DFT results

TiMoCN in P4/mmm | PET-OMAD-S (machine-learned potential) | volume 9.8 Å³/atom